* LuTa3O9 [P21/m], p-type transport: r2SCAN with spin–orbit coupling thermoelectric power at 900 K and a carrier density of 1e+18 cm⁻³ 846 μV/K, thermoelectric power at 900 K and a carrier density of 1e+19 cm⁻³ 648 μV/K, thermoelectric power at 900 K and a carrier density of 1e+20 cm⁻³ 449 μV/K, thermoelectric power at 900 K and a carrier density of 1e+21 cm⁻³ 251 μV/K
* BaMgSi [Pnma], p-type transport: HSE06 with spin–orbit coupling thermoelectric power at 900 K and a carrier density of 1e+18 cm⁻³ 43 μV/K, thermoelectric power at 900 K and a carrier density of 1e+19 cm⁻³ 147 μV/K, thermoelectric power at 900 K and a carrier density of 1e+20 cm⁻³ 258 μV/K, thermoelectric power at 900 K and a carrier density of 1e+21 cm⁻³ 97 μV/K
* SrTiO3 [P21/m], p-type transport: HSE06 with spin–orbit coupling thermoelectric power at 900 K and a carrier density of 1e+18 cm⁻³ 821 μV/K, thermoelectric power at 900 K and a carrier density of 1e+19 cm⁻³ 623 μV/K, thermoelectric power at 900 K and a carrier density of 1e+20 cm⁻³ 424 μV/K, thermoelectric power at 900 K and a carrier density of 1e+21 cm⁻³ 228 μV/K
* MgS [R3m], conduction electrons: r2SCAN with spin–orbit coupling thermoelectric power at 900 K and a carrier density of 1e+18 cm⁻³ -474 μV/K, thermoelectric power at 900 K and a carrier density of 1e+19 cm⁻³ -280 μV/K, thermoelectric power at 900 K and a carrier density of 1e+20 cm⁻³ -131 μV/K
* Mg3HgS4 [P-43m], conduction electrons: r2SCAN with spin–orbit coupling thermoelectric power at 900 K and a carrier density of 1e+18 cm⁻³ -458 μV/K, thermoelectric power at 900 K and a carrier density of 1e+19 cm⁻³ -264 μV/K, thermoelectric power at 900 K and a carrier density of 1e+20 cm⁻³ -108 μV/K
* BiCuW2O8 [P-1], p-type transport: r2SCAN with spin–orbit coupling (remark: The undoped crystal's own electrons and holes change the coefficient by 10 μV/K or more up to 10¹⁸ per cm³ at 600 K and up to 10¹⁹ at 900 K, and the second set's often at heavier doping and lower temperature too. Those values, of which some even have their sign reversed, hang on the gap, and on giving electrons and holes the same relaxation time. r2SCAN usually makes a gap too narrow. HSE06 gives these bands a gap of 1.81 eV; The holes are so heavy that they may hop rather than move in bands, which the calculation assumes) thermoelectric power at 900 K and a carrier density of 1e+18 cm⁻³ -372 μV/K, thermoelectric power at 900 K and a carrier density of 1e+19 cm⁻³ 214 μV/K, thermoelectric power at 900 K and a carrier density of 1e+20 cm⁻³ 389 μV/K, thermoelectric power at 900 K and a carrier density of 1e+21 cm⁻³ 193 μV/K
* Be2(BO3)(OH)·H2O [P1], p-type transport: HSE06 with spin–orbit coupling thermoelectric power at 900 K and a carrier density of 1e+18 cm⁻³ 854 μV/K, thermoelectric power at 900 K and a carrier density of 1e+19 cm⁻³ 656 μV/K, thermoelectric power at 900 K and a carrier density of 1e+20 cm⁻³ 457 μV/K, thermoelectric power at 900 K and a carrier density of 1e+21 cm⁻³ 258 μV/K
* MgScRhO4 [Imma], p-type transport: r2SCAN with spin–orbit coupling thermoelectric power at 900 K and a carrier density of 1e+18 cm⁻³ 737 μV/K, thermoelectric power at 900 K and a carrier density of 1e+19 cm⁻³ 545 μV/K, thermoelectric power at 900 K and a carrier density of 1e+20 cm⁻³ 349 μV/K, thermoelectric power at 900 K and a carrier density of 1e+21 cm⁻³ 171 μV/K
* SrRh2B2 [Fddd], p-type transport: HSE06 with spin–orbit coupling thermoelectric power at 900 K and a carrier density of 1e+18 cm⁻³ 18 μV/K, thermoelectric power at 900 K and a carrier density of 1e+19 cm⁻³ 19 μV/K, thermoelectric power at 900 K and a carrier density of 1e+20 cm⁻³ 22 μV/K, thermoelectric power at 900 K and a carrier density of 1e+21 cm⁻³ 45 μV/K
* OsTe2 [Pnnm], holes: r2SCAN with spin–orbit coupling (remark: The undoped crystal's own electrons and holes change the coefficient by 10 μV/K or more up to 10¹⁹ per cm³ at 900 K, and the second set's often at heavier doping and lower temperature too. Those values hang on the gap, and on giving electrons and holes the same relaxation time. r2SCAN usually makes a gap too narrow. HSE06 gives these bands a gap of 1.07 eV) thermoelectric power at 900 K and a carrier density of 1e+18 cm⁻³ 92 μV/K, thermoelectric power at 900 K and a carrier density of 1e+19 cm⁻³ 467 μV/K, thermoelectric power at 900 K and a carrier density of 1e+20 cm⁻³ 316 μV/K, thermoelectric power at 900 K and a carrier density of 1e+21 cm⁻³ 166 μV/K
* HfTiSe4 [P2/m], conduction electrons: r2SCAN with spin–orbit coupling (remark: The undoped crystal's own electrons and holes change the coefficient by 10 μV/K or more up to 10²⁰ per cm³ at 300 K, up to 10²⁰ at 600 K and up to 10²¹ at 900 K, and the second set's often at heavier doping and lower temperature too. Those values, of which some even have their sign reversed, hang on the overlap, and on giving electrons and holes the same relaxation time. r2SCAN can close a real gap. HSE06 gives these bands a gap of 0.27 eV) thermoelectric power at 900 K and a carrier density of 1e+18 cm⁻³ 15 μV/K, thermoelectric power at 900 K and a carrier density of 1e+19 cm⁻³ 12 μV/K, thermoelectric power at 900 K and a carrier density of 1e+20 cm⁻³ -24 μV/K, thermoelectric power at 900 K and a carrier density of 1e+21 cm⁻³ -136 μV/K
* BiIn2Te4 [P4/nnc], holes: r2SCAN with spin–orbit coupling (remark: The undoped crystal's own electrons and holes change the coefficient by 10 μV/K or more up to 10¹⁸ per cm³ at 900 K, and the second set's often at heavier doping and lower temperature too. Those values hang on the gap, and on giving electrons and holes the same relaxation time. r2SCAN usually makes a gap too narrow. HSE06 gives these bands a gap of 1.17 eV) thermoelectric power at 900 K and a carrier density of 1e+18 cm⁻³ 507 μV/K, thermoelectric power at 900 K and a carrier density of 1e+19 cm⁻³ 439 μV/K, thermoelectric power at 900 K and a carrier density of 1e+20 cm⁻³ 248 μV/K, thermoelectric power at 900 K and a carrier density of 1e+21 cm⁻³ 81 μV/K
* C6H8BKN4 [Cmc21], conduction electrons: HSE06 with spin–orbit coupling thermoelectric power at 900 K and a carrier density of 1e+18 cm⁻³ -711 μV/K, thermoelectric power at 900 K and a carrier density of 1e+19 cm⁻³ -512 μV/K, thermoelectric power at 900 K and a carrier density of 1e+20 cm⁻³ -315 μV/K, thermoelectric power at 900 K and a carrier density of 1e+21 cm⁻³ -128 μV/K
* Li5GaS4 [P21/m], electrons: HSE06 with spin–orbit coupling thermoelectric power at 900 K and a carrier density of 1e+18 cm⁻³ -593 μV/K, thermoelectric power at 900 K and a carrier density of 1e+19 cm⁻³ -396 μV/K, thermoelectric power at 900 K and a carrier density of 1e+20 cm⁻³ -215 μV/K, thermoelectric power at 900 K and a carrier density of 1e+21 cm⁻³ -92 μV/K
* cubic RbCdF3 [Pm-3m], p-type transport: HSE06 with spin–orbit coupling thermoelectric power at 900 K and a carrier density of 1e+18 cm⁻³ 783 μV/K, thermoelectric power at 900 K and a carrier density of 1e+19 cm⁻³ 584 μV/K, thermoelectric power at 900 K and a carrier density of 1e+20 cm⁻³ 386 μV/K, thermoelectric power at 900 K and a carrier density of 1e+21 cm⁻³ 187 μV/K
* YAgF4 [P4/mmm], p-type transport: r2SCAN with spin–orbit coupling (remark: The holes are so heavy that they may hop rather than move in bands, which the calculation assumes) thermoelectric power at 900 K and a carrier density of 1e+18 cm⁻³ 908 μV/K, thermoelectric power at 900 K and a carrier density of 1e+19 cm⁻³ 710 μV/K, thermoelectric power at 900 K and a carrier density of 1e+20 cm⁻³ 511 μV/K, thermoelectric power at 900 K and a carrier density of 1e+21 cm⁻³ 312 μV/K